DFT results

formula, space group, case, functional, remark, result, experiment
Sr2AgAuBi2, "P-6m2, #187", "(11-20) surface plane, 9.8 Å thick", PBE+D4, -, ionization energy 3.82 eV, -
LaYH2O4, "Pm, #6", "neutral native H interstitial (H_i), 32-atom supercell", PBEsol, -, calculated widest gap near the Fermi level 2.622 eV; calculated gap between filled and empty levels 0.974 eV, -
SnHfSiO6, P2, -, MACE-MPA-0 (machine-learned potential), -, energy of formation -2.60 eV/atom, -
CdHgZn2S4, Cm, -, PBEsol, -, shortest distance between two atoms 2.311 Å, -
RbLiS, P4/nmm, "(100) surface, 13.1 Å film", PBEsol, -, electron affinity 1.54 eV, -
In3GaTe2Se2, "P3m1, #156", "neutral In on the Te site (In_Te) (next to 3 Ga), 32-atom supercell", PBE+D3(BJ), "doubtful: the moment doesn't fit the electron count, so bands are partly filled on this k-mesh", net spin moment of the cell 0.666 μB; largest spin moment on one atom 0.061 μB, -
Zn2SeTe, P3m1, "(11-20) surface, 4.1 Å film", HSE06@PBE, -, electron affinity 2.76 eV, -
HfZrTi2O8, "I-4, #82", "neutral Ti vacancy defect (v_Ti) (site 1 of 2), 24-atom supercell", PBE, -, mean outward shift of the defect site's first shell of neighbours 0.187 Å; largest shift of a host atom 0.287 Å, -
ordered MoS0.5Se1.5, "C2/m, #12", "isolated sheet, 2 layers thick", rVV10, -, ionization energy 4.96 eV, -
Ir3Pt, "Pmmn, #59", -, PBEsol, -, volume 14.3 Å³/atom, -
AlN, -, "neutral Al vacancy defect (v_Al), 36-atom supercell", HSEsol, -, calculated widest gap near the Fermi level 2.969 eV; calculated gap between filled and empty levels 0.881 eV; net spin moment of the cell 3 μB; largest spin moment on one atom 0.491 μB, undoped AlN (P63mc): band gap 6.1 eV (direct)
O3-type NaCrS2, R-3m, "(11-20) surface, 3.5 Å film", PBEsol, -, surface energy 0.61 J/m2, -